Computed values

Crystal & Symmetry & Case & Theory & Remark & Result \\
\hline
CsNaCd$_2$Sb$_2$(11$\bar{2}$0) surface & P$\bar{3}$m1, No. 164 & 12.1 Å slab & DFT (r2SCAN) & - & calculated smallest direct gap 0.801 eV \\
CsAgTeS$_3$ & P2$_1$/c, No. 14 & - & DFT (PBEsol) & - & cell volume per atom 28 Å3/atom \\
chalcopyrite CuGaTe$_2$ & - & Fe$_{\mathrm{Cu}}$, 1 out of 8 & DFT (r2SCAN) & - & ΔE$_{sub}$ 0.8 eV \\
SnGeSe$_4$ & - & Sb$_{\mathrm{Sn}}$ in a sheet, 1 out of 4 & DFT (PBEsol) & doubtful & ΔE$_{sub}$ 0.4 eV \\
La$_4$Ag$_3$Zn & P4/mmm, No. 123 & In$_{\mathrm{Zn}}$, 1 out of 4 & PET-OMAD-S (machine-learned potential) & - & ΔE$_{sub}$ -0.4 eV \\
Zr$_3$Fe$_2$Rh & P4/mmm, No. 123 & neutral Va$_{\mathrm{Zr}}$ (next to 8 Fe and 6 Zr), simulation box of 24 atoms & DFT (PBEsol) & - & electronic density of states near the Fermi level (within about 0.4 eV) 0.688 states/eV per atom; spin polarization ratio near the Fermi energy 1.26 %; net spin magnetic moment per cell 0.101 Bohr magnetons; largest single-site spin moment (m$_{max}$) 0.028 Bohr magnetons \\
Cd$_2$Zn$_4$S$_3$Se$_3$ & P3m1, No. 156 & neutral Va$_{\mathrm{Zn}}$ (site 4 of 4), simulation box of 48 atoms & DSH & - & calculated maximum bandgap in the neighbourhood of the Fermi energy 1.767 eV; calculated energy gap between occupied and unoccupied states 0.000 eV; net spin magnetic moment per cell 0.000 Bohr magnetons; largest single-site spin moment (m$_{max}$) 0.055 Bohr magnetons \\
MnSe & P4/nmm, No. 129 & Sb$_{\mathrm{Mn}}$, 1 out of 16 & rVV10 & - & a 4.049 Å; lattice parameter c 5.565 Å; mean dopant-site bond length (CN = 4) 2.838 Å; change in average atomic volume 1.747 % \\
BeZnCd$_2$SeTe$_3$ & Cm, No. 8 & - & HISS & - & cell volume per atom 28 Å3/atom \\
V$_7$Ni & Im$\bar{3}$m, No. 229 & Co$_{\mathrm{Ni}}$, 1 out of 4 & rev-vdW-DF2 & - & electronic density of states near the Fermi level (within about 0.4 eV) 1.373 states/eV per atom \\
NiCu$_4$Al$_2$ & R3m, No. 160 & - & r2SCAN+rVV10 & - & cell volume per atom 12 Å3/atom \\
Ta7Ni6 & R-3m & (10-11) surface, 12.5 Å film & MACE-MPA-0 (machine-learned potential) & - & surface energy γ 2.7 J/m² \\
Sc$_2$SiTe & R$\bar{3}$m, No. 166 & - & DFT (PBEsol) & - & bulk modulus K 74 GPa \\
Co$_3$Ni$_3$Cu$_4$ & P3m1, No. 156 & Zn$_{\mathrm{Ni}}$ (next to 6 Co and 6 Ni), with 16.7% zinc & DFT (r2SCAN) & - & electronic density of states near the Fermi level (within about 0.4 eV) 0.683 states/eV per atom; net spin magnetic moment per cell 13.32 Bohr magnetons; largest single-site spin moment (m$_{max}$) 1.986 Bohr magnetons \\
Y$_8$C$_4$Bi(1 1 0) surface & C2/m, No. 12 & 3.5 Å slab & DFT (r2SCAN) & - & avg. NN distance r$_{NN}$ 2.347 Å; separation of the film's two opposite outermost atomic planes 2.776 Å; min. internuclear distance 2.241 Å \\
Mg$_5$Pd$_4$Ni & P4/mmm, No. 123 & Co$_{\mathrm{Pd}}$ (next to 8 Mg, 1 Ni and 5 Pd), 1 out of 16 & DFT (r2SCAN) & - & electronic density of states near the Fermi level (within about 0.4 eV) 0.367 states/eV per atom \\